DFT results

ωB97X-D3(BJ) gives the gas-phase protolysis SiH3Br + H2 → SiH4 + HBr a reaction entropy change ΔS at 298 K and a pressure of 1 bar of 10.3 J/(mol K) and a reaction zero-point energy change ΔE_ZPE of 4.0 kJ/mol. ωB97X-D3(BJ) gives the gas-phase reaction MoOCl4 + Si(OSiH3)3 → MoCl4 + Si(O)(OSiH3)3 (second reactant: a molecular model of an E′ centre, which is a threefold Si with an unpaired electron; surface modeled: silica) (remark: the pair has a much lower bound form, so the molecule may stay on the site instead) a reaction entropy change ΔS at 298 K and a pressure of 1 bar of 24.2 J/(mol K). ωB97X-D3(BJ) predicts that the vapor-phase exchange reaction [Ir(acac)(cod)] + BCl3 → [Ir(cod)Cl] + BCl2OC(CH3)(CHC(CH3)(O)) (acac: acetylacetonate, cod: 1,5-cyclooctadiene) has a reaction entropy change ΔS at 298 K and a pressure of 1 bar of 21.2 J/(mol K) and a reaction zero-point energy change ΔE_ZPE of 2.6 kJ/mol. ωB97X-D3(BJ) predicts that the gas-phase reaction Ru(C2H5)Cp(CO)2 + SiH3NHSiH3 → Ru(N(SiH3)2)Cp(CO)2 + C2H6 (second reactant: a molecular model of an imide bridge; surface modeled: silicon nitride) has a reaction entropy change ΔS at 298 K and a pressure of 1 bar of -38.0 J/(mol K) and a reaction zero-point energy change ΔE_ZPE of 0.2 kJ/mol. ωB97X-D3(BJ) (ωB97X-V for some structures) gives the gas-phase addition MoOCl4 + SiH3N(CH3)2 → Mo(N(CH3)2)(SiH3O)Cl4 a reaction entropy change ΔS at 298 K and a pressure of 1 bar of -165.7 J/(mol K) and a reaction zero-point energy change ΔE_ZPE of 2.7 kJ/mol. ωB97X-D3(BJ) gives the gas-phase protolysis Sc(Me-amd)3 + HI → Sc(Me-amd)2I + HMe-amd (HMe-amd: N,N'-dimethylacetamidine, Me-amd: N,N'-dimethylacetamidinate) a reaction entropy change ΔS at 298 K and a pressure of 1 bar of 52.7 J/(mol K) and a reaction zero-point energy change ΔE_ZPE of 17.8 kJ/mol. ωB97X-D3(BJ) gives the protolytic ligand substitution of AlH(CH3)2(g) with (CH3)2NNH2(g) that produces Al(CH3N(CH3)NH)(CH3)2(g) and releases H2(g) a reaction entropy change ΔS at 298 K and a pressure of 1 bar of -58.5 J/(mol K) and a reaction zero-point energy change ΔE_ZPE of -16.3 kJ/mol. ωB97X-D3(BJ) gives the gas-phase oxidative-addition pathway from NiCl2 + CH3CH2I to Ni(C2H5)Cl2I (remark: spin-contaminated; a ground state's spin is unsure; a species has a lower, rearranged form) a reaction entropy change ΔS at 298 K and a pressure of 1 bar of -131.1 J/(mol K) and a reaction zero-point energy change ΔE_ZPE of -2.2 kJ/mol. ωB97X-D3(BJ) predicts that the gas-phase protolysis MoO2(acac)2 + H2O2 → MoO2(acac)(OOH) + Hacac (Hacac: acetylacetone (enol), acac: acetylacetonate) has a reaction entropy change ΔS at 298 K and a pressure of 1 bar of 28.6 J/(mol K) and a reaction zero-point energy change ΔE_ZPE of 2.8 kJ/mol. ωB97X-D3(BJ) gives the homogeneous gas-phase protolytic reaction between Ta(CH3O)3(NH2)2 and NH3 producing Ta(CH3O)2(NH2)3 and CH3OH a reaction entropy change ΔS at 298 K and a pressure of 1 bar of 15.1 J/(mol K) and a reaction zero-point energy change ΔE_ZPE of 0.1 kJ/mol. ωB97X-D3(BJ) predicts that the gas-phase oxidative addition Rh[MeNC(Me)NMe](CO)2 + Si2H6 → Rh[MeNC(Me)NMe](SiH3)2(CO)2 (Me-amd: N,N'-dimethylacetamidinate) has a reaction entropy change ΔS at 298 K and a pressure of 1 bar of -161.7 J/(mol K) and a reaction zero-point energy change ΔE_ZPE of 6.6 kJ/mol. ωB97X-D3(BJ) predicts that the gas-phase reaction SiCl3(CH2CH2CH3) + Si(OCH3)(OSiH3)3 → SiCl2(OCH3)(CH2CH2CH3) + SiCl(OSiH3)3 (second reactant: a molecular model of a methoxy group; surface modeled: silica) has a reaction entropy change ΔS at 298 K and a pressure of 1 bar of -6.7 J/(mol K). ωB97X-D3(BJ) gives the reaction MoOCl3(g) + Si2Cl6(g) → MoO(SiCl3)Cl2(g) + SiCl4(g) a reaction entropy change ΔS at 298 K and a pressure of 1 bar of -14.6 J/(mol K) and a reaction zero-point energy change ΔE_ZPE of 1.0 kJ/mol. ωB97X-D3(BJ) gives the gas-phase protolysis Mo(CH2CHCH2)Cp(CO)2 + H2O2 → Mo(OOH)Cp(CO)2 + CH3CHCH2 a reaction entropy change ΔS at 298 K and a pressure of 1 bar of 24.3 J/(mol K) and a reaction zero-point energy change ΔE_ZPE of -2.3 kJ/mol. ωB97X-D3(BJ) predicts that the abstraction reaction Ti(CH3)Cl3 + Cl → Ti(CH2)Cl3 + HCl in the gas phase has a reaction entropy change ΔS at 298 K and a pressure of 1 bar of 48.4 J/(mol K) and a reaction zero-point energy change ΔE_ZPE of -16.4 kJ/mol. ωB97X-D3(BJ) predicts that the gas-phase ligand exchange WOCl4 + GeH4 → WH(O)Cl3 + GeH3Cl has a reaction entropy change ΔS at 298 K and a pressure of 1 bar of 32.7 J/(mol K) and a reaction zero-point energy change ΔE_ZPE of 4.1 kJ/mol. ωB97X-D3(BJ) gives the homogeneous gas-phase protolytic reaction between ReF6 and N2H4 producing Re(NH2NH)F5 and HF (remark: spin-contaminated) a reaction entropy change ΔS at 298 K and a pressure of 1 bar of -1.2 J/(mol K) and a reaction zero-point energy change ΔE_ZPE of -6.7 kJ/mol. ωB97X-D3(BJ) predicts that the gas-phase abstraction Ga(C2H5)3 + O → Ga(CH3CH)(C2H5)2 + OH has a reaction entropy change ΔS at 298 K and a pressure of 1 bar of 33.3 J/(mol K) and a reaction zero-point energy change ΔE_ZPE of -11.4 kJ/mol. ωB97X-D3(BJ) gives the gas-phase ligand exchange Nb(CH3)3Cl2 + BH3 → NbH(CH3)2Cl2 + BH2CH3 a reaction entropy change ΔS at 298 K and a pressure of 1 bar of 28.7 J/(mol K) and a reaction zero-point energy change ΔE_ZPE of 3.7 kJ/mol. ωB97X-D3(BJ) gives the gas-phase addition MoO2Cl2 + SiH3N(CH3)2 → MoO(N(CH3)2)(SiH3O)Cl2 a reaction entropy change ΔS at 298 K and a pressure of 1 bar of -164.2 J/(mol K) and a reaction zero-point energy change ΔE_ZPE of 4.7 kJ/mol. ωB97X-D3(BJ) predicts that the gas-phase silylation Pt(CH3)3Cp + SiH4 → Pt(SiH3)(CH3)3 + CpH (remark: a species has a lower, rearranged form) has a reaction entropy change ΔS at 298 K and a pressure of 1 bar of 43.0 J/(mol K). ωB97X-D3(BJ) predicts that gas-phase ligand exchange between SnCl2 and GeH4 to form SnHCl and GeH3Cl has a reaction entropy change ΔS at 298 K and a pressure of 1 bar of 15.4 J/(mol K) and a reaction zero-point energy change ΔE_ZPE of -2.1 kJ/mol. ωB97X-D3(BJ) predicts that Hf(N(CH3)2)4 + CH3 → Hf(CH3NCH2)(N(CH3)2)3 + CH4 in the gas phase has a reaction entropy change ΔS at 298 K and a pressure of 1 bar of 7.4 J/(mol K) and a reaction zero-point energy change ΔE_ZPE of 3.8 kJ/mol. ωB97X-D3(BJ) gives the gas-phase ligand exchange ScBr3 + SiCl4 → ScBr2Cl + SiBrCl3 a reaction entropy change ΔS at 298 K and a pressure of 1 bar of 22.9 J/(mol K) and a reaction zero-point energy change ΔE_ZPE of -0.5 kJ/mol. ωB97X-D3(BJ) gives gas-phase ligand exchange between WH3(O)F and AlH3 to form WH4(O) and AlH2F a reaction entropy change ΔS at 298 K and a pressure of 1 bar of 17.5 J/(mol K) and a reaction zero-point energy change ΔE_ZPE of 0.3 kJ/mol. ωB97X-D3(BJ) gives the homogeneous gas-phase protolytic reaction between Al(CH3O)2F and CH3OH producing Al(CH3O)3 and HF a reaction entropy change ΔS at 298 K and a pressure of 1 bar of -27.3 J/(mol K) and a reaction zero-point energy change ΔE_ZPE of -6.4 kJ/mol. ωB97X-D3(BJ) gives gas-phase SiH4 addition to Mo((CH3)3CN)2(N(CH3)2)2 forming Mo((CH3)3CNH)((CH3)3CN)(N(CH3)2)2(SiH3) a reaction entropy change ΔS at 298 K and a pressure of 1 bar of -176.4 J/(mol K) and a reaction zero-point energy change ΔE_ZPE of 19.5 kJ/mol. ωB97X-D3(BJ) predicts that the gas-phase ligand exchange GaF3 + Al(N(CH3)2)3 → Ga(N(CH3)2)F2 + Al(N(CH3)2)2F has a reaction entropy change ΔS at 298 K and a pressure of 1 bar of 28.7 J/(mol K) and a reaction zero-point energy change ΔE_ZPE of 1.3 kJ/mol. ωB97X-D3(BJ) gives the protolytic ligand substitution of ReF6(g) with (CH3)2NNH2(g) that produces Re(CH3N(CH3)NH)F5(g) and releases HF(g) a reaction entropy change ΔS at 298 K and a pressure of 1 bar of -39.6 J/(mol K) and a reaction zero-point energy change ΔE_ZPE of -0.2 kJ/mol. ωB97X-D3(BJ) gives the gas-phase ligand exchange Zr(N(CH3)2)4 + AlH3 → ZrH(N(CH3)2)3 + AlH2(N(CH3)2) a reaction entropy change ΔS at 298 K and a pressure of 1 bar of 6.1 J/(mol K) and a reaction zero-point energy change ΔE_ZPE of 8.4 kJ/mol. ωB97X-D3(BJ) gives the gas-phase protolysis WH2Cp2 + CH3C(O)OH → WH2(CH3C(O)O)Cp + CpH a reaction entropy change ΔS at 298 K and a pressure of 1 bar of 26.4 J/(mol K) and a reaction zero-point energy change ΔE_ZPE of -8.0 kJ/mol. ωB97X-D3(BJ) predicts that the insertion SiH(CH3)3(g) + SiCl2(g) → CH3Si(CH3)2SiHCl2(g) has a reaction entropy change ΔS at 298 K and a pressure of 1 bar of -159.2 J/(mol K) and a reaction zero-point energy change ΔE_ZPE of 6.4 kJ/mol.